FeLuO$_6$Sr$_2$ (space group Fm$\bar{3}$m, no. 225), +1% (001) biaxial strain by r2SCAN meta-GGA (remark: not the ground state) => theoretical energy band gap 0.69 eV
A15 AuZr$_3$ (space group Pm$\bar{3}$n, no. 223) by DFT-LDA => theoretical energy band gap 0.00 eV [experimental value: band gap = 0 eV (a metal, no gap)]
Sc3Ni2Cu (space group P-3m1), -0.8% biaxial strain in the (0001) plane by HSE06 hybrid DFT => theoretical energy band gap 0.00 eV
CdS (space group P4$_2$/mnm, no. 136) by DFT-LDA => theoretical energy band gap 0.98 eV [experimental value: CdS (phase not stated): band gap = 2.4 eV (direct, bulk)]
InMnPt$_6$ (space group P4/mmm, no. 123) by r2SCAN-L => theoretical energy band gap 0.00 eV
Ge$_3$O$_8$Zr (space group P$\bar{4}$2m, no. 111), with the lattice vectors of Hf$_3$ZrO$_8$ by M06-SX => theoretical energy band gap 1.83 eV
Al$_3$B$_3$Ga$_2$P$_8$ (space group P$\bar{6}$m2, no. 187) by HSEsol => theoretical energy band gap 0.00 eV
BiGaHf$_2$Ni$_2$ (space group P$\bar{4}$m2, no. 115) by QSGW => theoretical energy band gap 0.40 eV
SrLa3Mg4 (space group P4/mmm) by HISS => theoretical energy band gap 0.00 eV
HfPtSi (space group P$\bar{6}$2m, no. 189), with the lattice vectors of TiPtSi by HSE06 hybrid DFT => theoretical energy band gap 0.00 eV
MgN$_2$V (space group R$\bar{3}$m, no. 166), NM calculation by r2SCAN meta-GGA => theoretical energy band gap 0.00 eV
As$_3$Ga$_7$Sb$_4$ (space group R3, no. 146) by HSEsol => theoretical energy band gap 0.82 eV
Cd$_3$OSn (space group Pm$\bar{3}$m, no. 221), with the lattice vectors of Ca$_3$SnO by HSE06 hybrid DFT => theoretical energy band gap 0.00 eV
HgS$_4$Zn$_3$ (space group P3m1, no. 156), -2% (0001) biaxial strain by HSE06 hybrid DFT => theoretical energy band gap 1.80 eV
Cd$_4$S$_2$SeTe (space group P3m1, no. 156), -2% [0001] uniaxial strain by PBE0 => theoretical energy band gap 1.45 eV
C$_2$CuN$_3$ (space group Pnma, no. 62), at a pressure of 4 GPa by HSE06 hybrid DFT => theoretical energy band gap 3.65 eV
C$_8$H$_4$N$_2$S$_2$ (space group P2$_1$/c, no. 14), at a pressure of 6 GPa by PBEsol+D3(BJ) => theoretical energy band gap 2.38 eV
Fe13Ge3 (space group Pm-3m) by GGA-PBEsol => theoretical energy band gap 0.00 eV
CuAlOSe (space group P4/nmm) by M11-L => theoretical energy band gap 0.40 eV
AsBa$_2$BiCu$_2$ (space group P$\bar{6}$m2, no. 187), at a pressure of 0.5 GPa by DFT-LDA => theoretical energy band gap 0.00 eV
La3Ru2Ge3 (space group C2/m) by HSE03 => theoretical energy band gap 0.00 eV
WZr$_8$ (space group I4/mmm, no. 139) by HSE12 => theoretical energy band gap 0.00 eV
NaSeO2F (space group P21/m) by M06-SX => theoretical energy band gap 5.73 eV
CuIF6 (space group P3m1) by HLE17 => theoretical energy band gap 0.00 eV